When ilmenite-type LiNbO3 is calculated with CHGNet 0.3.0 (machine-learned potential), the C44 is 6.18 GPa, the Hill-averaged Poisson ratio is 0.380, the v_L (polycrystal) is 4.587 km s⁻¹, the polycrystalline shear wave velocity is 2.015 km s⁻¹ and the θ_D^el is 298.5 K. In experiments on LiNbO3 (R3c), the longitudinal speed of sound is 6.57 km/s (acoustic velocity for backward Brillouin scattering), the transverse speed of sound is 3.57 km/s and the Debye temperature is 503 K (diffraction, niobium-rich crystal, X-ray Debye-Waller factor). In experiments on LiNbO3 (trigonal, R3c), the Poisson's ratio is 0.261 (single crystal, 298 K, Hill average of single-crystal constants, adiabatic, ultrasonic pulse).
When a Cu-on-Ni substitution in cobalt nickel silicide (Co3NiSi8) (I4/mmm) (substituted fraction x = 1/4) is calculated with DFT-r2SCAN, the substitution energy is 1.4 eV.
When In3Ga2P3As2(11-20) surface (R3m) (film thickness 8.2 Å) is calculated with DFT-PBEsol, the average nearest-neighbor distance is 2.441 Å, the extent of the slab's atomic coordinates along the surface normal is 7.189 Å and the shortest interatomic distance is 2.318 Å.
When a free-standing 2D crystal of ordered Mo0.75W0.25S2 is calculated with DFT-PBEsol, the electron affinity χ is 4.1 eV.
When CuPt-ordered In0.5Ga0.5P(11-20) surface (film thickness 8.1 Å) is calculated with HSE06@PBE, the electron affinity χ is 3.7 eV.
We ran PBE+D3(BJ) on neutral interstitial In in indium antimonide (InSb) (32-site supercell) and found that its calculated energy gap between occupied and unoccupied states is 0.000 eV.
When cubic ZnS(110) surface (film thickness 15.1 Å) is calculated with HSE06@PBE, the calculated energy band gap is 3.5 eV. As measured, bulk ZnS (sphalerite, F-43m) has a band gap of 3.6 eV (at Γ).
We ran PET-OMAD-S+D3(BJ) (machine-learned potential) on Hf2ZrSSe5 (Cm) and found that its Voigt–Reuss–Hill shear modulus is 32.01 GPa, its modulus of elasticity (Hill average) is 77.07 GPa and its Hill-averaged Poisson ratio is 0.204.